Simulation summary

Crystal  Space group  System  Functional  Remark  Result
amorphous InGaZnO4 with 6.9 OH per nm²  -  Cl atom (in Cl3HOTa; bonded to Ta; accepting an H bond from O; one of 2 alike) of the adsorbed product of the step O-TaCl4* + H2O → O-TaCl3(OH)* + HCl (earlier: TaCl5 binds at O-H and loses Cl as HCl), coverage 0.86 per nm²  r2SCAN ΔSCF on r2SCAN+rVV10 geometries  not checked against measurements; one small patch, and a learned potential made the glass; the surface is metastable, as it has a lower form; the product may have lower forms  Cl 2p3/2 core-level shift vs. the mean of the non-equivalent Ta-bonded Cl sites in gaseous TaCl$_5$ -2.41 eV; initial-state part of the Cl 2p3/2 shift (relative to Cl bonded to Ta in gaseous TaCl5, the mean over its unlike such atoms) -1.66 eV; final-state (screening) part of the Cl 2p3/2 shift (relative to Cl bonded to Ta in gaseous TaCl5, the mean over its unlike such atoms) -0.75 eV
quartz (SiO$_2$)  P3$_2$21  Cu$_\text{Si}$ defect, charge -2, spin 1/2, about C2 symmetry, nucleus: O with 1 Si at 1.56 Å and 1 Cu at 1.92 Å, 1.92 Å from the atom with the most spin, mean of 2 alike  HSE06  -  ¹⁷O hyperfine coupling (A$_{xx}$ + A$_{yy}$ + A$_{zz}$)/3 -27.2 MHz; A$_{dip}$(¹⁷O) (A∥ = A$_{iso}$ + 2A_dip) -6.84 MHz; oxygen-17 quadrupole coupling constant (QCC) -3.28 MHz; η 0.55; Voronoi atomic spin population ρ 0.035 electrons; net s-electron spin within the atom's projector augmented-wave sphere 0.003 electrons